Simulation summary

Sr$_2$Pd(001) surface in Pnma, No. 62, 19.3 Å thick film
functional: r2SCAN+SOC
density of electronic states g(E) within roughly 0.4 eV on either side of the Fermi level: 0.540 states/eV per atom

LaRhSn$_2$ in R-3m, No. 166
functional: DFT-PBEsol
density of electronic states g(E) within roughly 0.4 eV on either side of the Fermi level: 0.516 states/eV per atom

CuNi$_2$TeO$_6$ in R3, No. 146, lithium substituting for copper, 1/4 substitution
functional: SOGGA11
density of electronic states g(E) within roughly 0.4 eV on either side of the Fermi level: 0.595 states/eV per atom
spin polarization P close to the Fermi level: -9.14 %
total spin magnetic moment of the cell: 2.076 μB
largest local magnetic moment (spin contribution): 1.436 μB

WNi$_4$ in C2/m, No. 12
functional: DFT-PBEsol
density of electronic states g(E) within roughly 0.4 eV on either side of the Fermi level: 1.009 states/eV per atom

anti-CdI2-type Ti$_2$O, rhenium substituting for titanium, 1/18 substitution
functional: GFN1-xTB (tight binding)
density of electronic states g(E) within roughly 0.4 eV on either side of the Fermi level: 2.531 states/eV per atom

Ag$_2$HgGeS$_2$Te$_2$ in Fmm2, No. 42
functional: HSEsol
density of electronic states g(E) within roughly 0.4 eV on either side of the Fermi level: 0.042 states/eV per atom

LaCoGa$_6$ in P4/mmm, No. 123, neutral gallium-on-lanthanum antisite, simulation box of 32 atoms
functional: r2SCAN+rVV10
density of electronic states g(E) within roughly 0.4 eV on either side of the Fermi level: 0.450 states/eV per atom

RhAl$_3$ in P4$_2$/mnm, No. 136, iridium substituting for rhodium, 1/8 substitution
functional: LAK
density of electronic states g(E) within roughly 0.4 eV on either side of the Fermi level: 0.199 states/eV per atom